When Mg2AuInS4 in I-42m (+3% biaxial strain in the (001) plane, other dimensions held) is calculated with PBEsol, the calculated smallest direct gap is 0.926 eV.
When Ga2TeS in P-6m2 (P3m1 order with 0% unlike pairs) is calculated with vdW-DF3-opt1 (remark: doubtful: it includes the strain energy of another functional's geometry), the formation energy is -0.45 eV/atom.
We ran HSE06@PBE on MgInBr3 in Pnma and found that its calculated smallest direct gap is 2.967 eV.
We ran HSE06+D3 on γ-gallium monoselenide in R3m (under 1.5 GPa pressure) and found that its lattice constant a is 3.730 Å, its lattice constant c is 23.58 Å, its density is 5.213 g/cm³, its mean distance to the nearest neighbour is 2.439 Å, its shortest distance from Se to its first shell of neighbours is 2.444 Å and its longest distance from Se to its first shell of neighbours is 2.445 Å. Experimentally, GaSe (hexagonal, c = 23.86 polytype, R3m) at ambient pressure has a = 3.74, c = 23.86 Å. Experimentally, GaSe (hexagonal, layered) at ambient pressure has a density of 5.03 g/cm³.
When Au4AgBi in C2/m is calculated with LDA, the density of states within about 0.2 eV of the Fermi level is 0.281 states/eV per atom.
When Ta4Ru in I4/m is calculated with PET-OMat-S (machine-learned potential), the bulk modulus is 216 GPa.
We ran LDA on BaMoSbO6 in P-31c and found that its density of states within about 0.4 eV of the Fermi level is 0.269 states/eV per atom.
When TiMoCN in R3m (with the lattice vectors of TiZrCN) is calculated with r2SCAN, the density of states within about 0.2 eV of the Fermi level is 0.433 states/eV per atom and the mean Fermi velocity is 4.534 10⁵ m/s.
When lead manganese tungstate in P2_1/c is calculated with LC-ωPBE (remark: not the ground state; doubtful), the calculated band gap is 7.36 eV.
When Ti3Mo in Cmcm is calculated with PET-MAD-S 1.6 (machine-learned potential) (remark: doubtful: it relaxed to a cell whose proportions differ from the given one's by over 8%), the shear modulus (Hill average) is 39.54 GPa, the Young's modulus (Hill average) is 107.3 GPa, the energy relative to the Immm structure is 47.01 meV/atom, the Poisson's ratio (Hill average) is 0.356, the longitudinal speed of sound in a polycrystal is 5.447 km/s and the transverse speed of sound in a polycrystal is 2.572 km/s.
When HfFe5 in F-43m (biaxially strained by +2% in the (001) plane) is calculated with r2SCAN, the volume is 13.6 Å³/atom.
We ran MACE-MPA-0 (machine-learned potential) on zirconium tin carbide MAX phase and found that its volume is 17.9 Å³/atom.
We ran EAM (force field) on TaCo5 in P-62m and found that its elastic constant C44 is 76.56 GPa, its Poisson's ratio (Hill average) is 0.346, its longitudinal speed of sound in a polycrystal is 5.226 km/s, its transverse speed of sound in a polycrystal is 2.535 km/s and its elastic Debye temperature is 371.0 K.
We ran PBEsol on Hg3Ag in Pmm2 and found that its transverse speed of sound in a polycrystal is 0.595 km/s and its elastic Debye temperature is 73.66 K.
We ran PBEsol on RbAgSiCl6 in P312 (at 2 GPa) and found that its volume is 25.8 Å³/atom.
We ran LDA on AgCuAl2S4 in I-42m and found that its mean electron effective mass is 0.21 m_e.
When InGa2Sb3N6 in Amm2 is calculated with TPSS, the density of states within about 0.4 eV of the Fermi level is 0.164 states/eV per atom.
We ran PBEsol on Cr2Fe5Pd3 in P2/m (shear strain of +1.12% between the [001] and [010] directions) (remark: doubtful) and found that its calculated band gap is 0.00 eV.
We ran PET-OMAD-S (machine-learned potential) on Ba3SrMg2Si4O14 in Cm (uniaxial strain ∥ [010]: +3%, transverse dimensions constant) and found that its energy relative to the unstrained cell is 6.082 meV/atom and its uniaxial stress, positive in tension is 4.365 GPa.
We ran PBEsol on MgMoF6 in P-31c (+1.6% biaxial strain in the (0001) plane) and found that its net magnetic moment is 0.25 μB/atom.
We ran rev-vdW-DF2 on TaPtS2Se2 in Pm and found that its volume is 20.7 Å³/atom.
When Ti3SbO2 in P-3m1 (under 12 GPa pressure) is calculated with PBEsol+DMFT, the largest lasting moment of a d shell in the paramagnet is 0.258 μB, the largest instantaneous moment of a d shell is 1.614 μB and the mass enhancement of the quasiparticles is 1.326.
When Hf2NbGe2 in P4/mbm (with the lattice vectors of Ti2NbGe2) is calculated with r²SCAN+SOC, the density of states within about 0.2 eV of the Fermi level is 0.379 states/eV per atom.
We ran PBEsol on Mn2Ge in P6_3/mmc and found that its density of states within about 0.2 eV of the Fermi level is 0.953 states/eV per atom, its spin polarisation near the Fermi level is -20.04 %, its largest spin moment on one atom is 2.191 μB, its magnetocrystalline anisotropy (positive for an easy axis) is 0.163 meV/atom, its magnetocrystalline anisotropy per volume (positive for an easy axis) is 2.155 MJ/m³ and its orbital moment of the most magnetic element is 0.029 μB.